Crystal, Symmetry, Method, "Near-Fermi-level density of states (DOS, window half-width ≈ 0.2 eV) [states/eV per atom]"
MgCuF6, C2/m, MS-PBEl, 0.434